Simulation summary

r2SCAN+rVV10 predicts that Ge-doped m-ZrO2 (P21/c), 6.25 cat% Ge (stress-free, one quasi-random Zr30Ge2O64 cell) has a mean Born effective charge of Ge of 4.47 e, a mean Born effective charge of Zr of 5.28 e and a mean Born effective charge of O of -2.62 e.
r2SCAN+rVV10 gives t-phase (P42/nmc) ZrO2 with 12.5% Ge substitution on the cation sublattice in a clustered, adjacent-site configuration (stress-free, Zr28Ge4O64 cell) a mean Born effective charge of Ge of 4.21 e, a mean Born effective charge of Zr of 5.40 e and a mean Born effective charge of O of -2.62 e.
r2SCAN+rVV10 gives Ge-doped m-ZrO2 (P21/c), 3.12 cat% Ge (stress-free, one quasi-random Zr31GeO64 cell) a mean Born effective charge of Ge of 4.50 e, a mean Born effective charge of Zr of 5.29 e and a mean Born effective charge of O of -2.64 e.
r2SCAN+rVV10 gives polar orthorhombic (Pca21) ZrO2 with Ge on 6.25% of the cation sites ((111) film at +1% biaxial strain, one quasi-random Zr30Ge2O64 cell) a mean Born effective charge of Ge of 4.46 e, a mean Born effective charge of Zr of 5.36 e and a mean Born effective charge of O of -2.65 e.
r2SCAN+rVV10 predicts that monoclinic (P21/c) Hf0.5Zr0.5O2 with Ge on 6.25% of the cation sites (clamped to the polar phase's (001) plane at +1% biaxial strain, in its own lowest orientation, one quasi-random Hf15Zr15Ge2O64 cell) has a mean Born effective charge of Ge of 4.44 e, a mean Born effective charge of Hf of 5.16 e, a mean Born effective charge of Zr of 5.26 e and a mean Born effective charge of O of -2.58 e.
r2SCAN+rVV10 predicts that polar orthorhombic (Pca21) Hf0.5Zr0.5O2 with Ge on 6.25% of the cation sites (stress-free, one quasi-random Hf15Zr15Ge2O64 cell) has a mean Born effective charge of Ge of 4.43 e, a mean Born effective charge of Hf of 5.24 e, a mean Born effective charge of Zr of 5.31 e and a mean Born effective charge of O of -2.61 e.
r2SCAN+rVV10 gives Ge-doped tetragonal Hf0.25Zr0.75O2 (P42/nmc) with 3.12% of the cation sites substituted (stress-free, one quasi-random Zr24Hf7GeO64 cell) a mean Born effective charge of Ge of 3.86 e, a mean Born effective charge of Zr of 5.41 e, a mean Born effective charge of Hf of 5.36 e and a mean Born effective charge of O of -2.68 e.
r2SCAN+rVV10 gives Ge-doped m-Hf0.5Zr0.5O2 (P21/c), 3.12 cat% Ge (stress-free, one quasi-random Zr16Hf15GeO64 cell) a mean Born effective charge of Ge of 4.45 e, a mean Born effective charge of Hf of 5.17 e, a mean Born effective charge of Zr of 5.26 e and a mean Born effective charge of O of -2.60 e.